Calculated properties

crystal, system, theory, remark, "energy to press the molecule through the layer, relative to the gas [eV]"
H2 adsorbed on Mo(110) precovered with 1.7 PhMe per nm², surface cell area 1.75 nm², optB88-vdW//rev-vdW-DF2, "the search may have missed a lower arrangement of the layer; a rough estimate, and no saddle", 0.33
WCl5 adsorbed on Si-terminated tetragonal WSi2(112) precovered with 5.6 I per nm², 1.24 nm² cell, r2SCAN+rVV10//rev-vdW-DF2, "the layer has a lower arrangement that the search missed; may include a further rebuilding of the surface; a rough estimate, and no saddle; the path's top lies elsewhere", 0.40
Al(N(CH3)2)3 adsorbed on Al-terminated θ-CuAl2(001) precovered with 3.8 N(CH3)2 per nm², surface cell area 1.83 nm², RPBE//rev-vdW-DF2, "a rough estimate, and no saddle", 1.19
"CH3CH(CH2)CH3-precovered (3.6 nm⁻²), Al-terminated Al3Ta(110) with adsorbed TaBr5", surface cell area 1.4 nm², r2SCAN+rVV10//rev-vdW-DF2, "a rough estimate, and no saddle; the path's top lies elsewhere", 0.78